Calculations on S substituting for Se (site 1 of 4) in Zn3In2Se6 in R3 (1 in 18) with BEEF-vdW yield a substitution energy of -0.2 eV. Calculations on a vanadium atom occupying a Mn lattice site in tetragonal AlFeMnMo in P4mm, no. 99 (1 out of 8) with vdW-DF-cx (remark: doubtful: it includes the strain energy of another functional's geometry) yield a substitution energy of 0.6 eV. With DFT-LDA, we obtain for an Au atom occupying a Sc lattice site (Au_Sc) in wolframite-type scandium niobate in P2/c, no. 13 (1 out of 4) (remark: doubtful: it includes the strain energy of another functional's geometry) a substitution energy of 11.4 eV. Calculations on Cd substituting for Ga in TlSe-type InGaTe2 in I4/mcm (1 in 8) with DFT (PBEsol) yield a substitution energy of 0.1 eV. Calculations on a Br atom occupying a Se lattice site (Br_Se) in triclinic ordered Sb2SSe0.5Te1.5 in P1, no. 1 (1 out of 4) with r²SCAN+D3(BJ) (remark: doubtful) yield a substitution energy of -0.4 eV. Calculations on a Sn atom occupying a Ta lattice site (Sn_Ta) (next to 4 Ga, 8 Ta and 3 Zr) in orthorhombic Ga2Ta3Zr in Fmm2, no. 42 (1 out of 18) with r²SCAN+SOC (remark: doubtful: it includes the strain energy of another functional's geometry) yield a substitution energy of 1.1 eV. With DFT (PBEsol), we obtain for Ni substituting for Pd in Zr2PdAu3 in P4mm (1 in 4) a substitution energy of 0.8 eV. With r²SCAN+SOC, we obtain for an Al atom occupying a Si lattice site (Al_Si) in FeSi-type TcSi (1 out of 16) (remark: doubtful: it includes the strain energy of another functional's geometry) a substitution energy of 0.3 eV. Calculations on a Ta atom occupying a Sb lattice site (Ta_Sb) (5-fold site) in monoclinic Sb2AsS2 in C2/m, no. 12 (1 out of 12) with vdW-DF2 (remark: doubtful: it includes the strain energy of another functional's geometry) yield a substitution energy of -1.6 eV. With AM05, we obtain for Bi substituting for Cd (site 1 of 3) in Cd3Hg5Se8 in Pm (1 in 6) (remark: doubtful: it includes the strain energy of another functional's geometry) a substitution energy of 1.4 eV. Calculations on Au substituting for Sn in NiAs-type PtSn in P63/mmc (1 in 16) with r2SCAN meta-GGA yield a substitution energy of 1.2 eV. Calculations on a K atom occupying a Ba lattice site (K_Ba) in hexagonal MnBaCO3F2 in P63/m, no. 176 (1 out of 6) with r²SCAN+rVV10 yield a substitution energy of 3.6 eV. Calculations on Ru substituting for Rh in A15 Cr3Rh in Pm-3n (1 in 8) with GAM (remark: doubtful: it includes the strain energy of another functional's geometry) yield a substitution energy of 0.0 eV. With optB88-vdW, we obtain for a Bi atom occupying a Zr lattice site (Bi_Zr) in monoclinic ordered Zr0.5Ti0.5Te2 in P2/m, no. 10 (1 out of 4) (remark: doubtful: it includes the strain energy of another functional's geometry) a substitution energy of 2.8 eV. With TM, we obtain for Sb substituting for Nb in C15 NbCo2 in Fd-3m (1 in 8) (remark: doubtful: it includes the strain energy of another functional's geometry) a substitution energy of 0.1 eV. With HSE06 hybrid DFT, we obtain for a Pd atom occupying a Cu lattice site (Pd_Cu) in tetragonal GaCuPt2Sr in I-4m2, no. 119 (1 out of 5) a substitution energy of -0.1 eV. With r²SCAN+rVV10, we obtain for a Mn atom occupying a Cu lattice site (Mn_Cu) in tetragonal CuRu2Ti3 in P4/mmm, no. 123 (1 out of 4) a substitution energy of -0.3 eV. Calculations on a Pb atom occupying a Cu lattice site (Pb_Cu) in stannite SnHgCu2Se4 (1 out of 8) with MS0 (remark: doubtful: it includes the strain energy of another functional's geometry) yield a substitution energy of 0.8 eV. With DFT (PBEsol), we obtain for Na substituting for As in Cu3AsS4 in P-43m (1 in 4) a substitution energy of -0.4 eV. With r2SCAN meta-GGA, we obtain for a Cr atom occupying a Si lattice site (Cr_Si) (site 2 of 2) in two-layer pseudowollastonite (calcium metasilicate) (1 out of 6) a substitution energy of 3.5 eV. Calculations on a Sn atom occupying a Ti lattice site (Sn_Ti) (site 4 of 4) in monoclinic NbTi4HfN6 in Pm, no. 6 (1 out of 8) with OFR2 (remark: doubtful: it includes the strain energy of another functional's geometry) yield a substitution energy of 6.6 eV. With r²SCAN+rVV10, we obtain for an Ag atom occupying an In lattice site (Ag_In) (site 1 of 2) in tetragonal In3Au12Cr in P4/mmm, no. 123 (1 out of 6) (remark: doubtful: it includes the strain energy of another functional's geometry) a substitution energy of 0.1 eV. Calculations on a Si atom occupying an As lattice site (Si_As) in hexagonal ZnKAs in P-6m2, no. 187 (1 out of 12) with AM05 (remark: doubtful: it includes the strain energy of another functional's geometry) yield a substitution energy of 1.7 eV. With r2SCAN meta-GGA, we obtain for Hf substituting for Nb in Nb2Cu3Al in P63/mmc (1 in 12) a substitution energy of -0.4 eV.